Calculations on rhombohedral Ac$_2$SiI$_2$ (R$\bar{3}$m, No. 166) with r2SCAN+rVV10 yield an electron density-of-states effective mass of 2.6 m0, an effective density of states at the conduction band edge at 300 K of 1e+20 cm^-3, a gap to the next-higher conduction band of 1.97 eV, an effective mass of holes of 0.90 m0, a DOS effective mass m*$_{DOS}$ (holes) of 4.5 m0 and a N$_V$ (300 K) of 2.4e+20 cm^-3.